Calculated properties

cubic ZrBaO₃ [#221], +2.25% strain along [001], no Poisson relaxation by PBE (remark: doubtful) => orientationally averaged effective hole mass (harmonic average) 1.288 m_e
β-Li₃PO₄, +0.8% uniaxial deformation along [001] by PBEsol => orientationally averaged effective hole mass (harmonic average) 3.255 m_e
ordered GaP₀.₅As₀.₅ [#6], (010) in-plane biaxial strain of +1.2% by GLLB-SC => orientationally averaged effective hole mass (harmonic average) 0.193 m_e
SnGeSiN₄ [#24] by PBEsol (remark: doubtful) => orientationally averaged effective hole mass (harmonic average) 1.721 m_e